DFT results

rhombohedral perovskite AlLaO₃, interstitial H next to an O vacancy defect / r²SCAN (remark: the atom fills the vacancy) / E_b for Vac_O⁰ + Hᵢ⁺ ⇌ (Vac_O-Hᵢ)⁺ (positive = bound): 3.83 eV
diamond (C), Ge at a substitutional site next to As at a substitutional site / r²SCAN / E_b for As_C⁰ + Ge_C⁰ ⇌ (As_C-Ge_C)⁰ (positive = bound): -1.94 eV